Simulation summary

When NbSn(001) surface (Cmcm, orthorhombic) (4.4 Å thick film) is calculated with PBEsol, the density of states within about 0.2 eV of the Fermi energy is 1.039 states/eV per atom.
When a neutral missing Tl atom (VTl) (9-fold site) in Tl3FeCl5 (Fmmm, orthorhombic) (36-site supercell) is calculated with HSE06 (remark: doubtful: the cells may be in different spin or electronic states, so their differences needn't come from the stated change), the maximum site-projected spin moment is 3.707 μB.
When an I-for-Se substitution (ISe) (site 4 of 6) in TeSe3O (P1, triclinic) (1/18 substitution) is calculated with r2SCAN+rVV10, the total spin moment per cell is 1 μB and the maximum site-projected spin moment is 0.278 μB.
We ran optB88-vdW on a La-for-Ba substitution (LaBa) in LiBaP (P-6m2, hexagonal) (1/8 substitution) (remark: doubtful: it includes the strain energy of another functional's geometry) and found that its energy of substitution is 0.18 eV.